Calculated properties

With r2SCAN+U, we obtain for nickel aluminum tungsten oxide (NiAl8W7O32) (C2) a formation energy from the elements of -2.62 eV per atom.
Calculations on Cd2Zn2TeSe3 (C2) with HSE yield a formation energy from the elements of -0.75 eV per atom.
Calculations on the Sc-Ni-Ga compound ScNi3Ga2 (P-3m1) with r²SCAN yield a formation energy from the elements of -0.51 eV per atom.
Calculations on ThAsS (P4/nmm) with r2SCAN+rVV10 yield a formation energy from the elements of -1.79 eV per atom.